Formula, Space group, Theory, Volume [Å³/atom]
Si4CGe3, No. 38, DFT-LDA, 18.2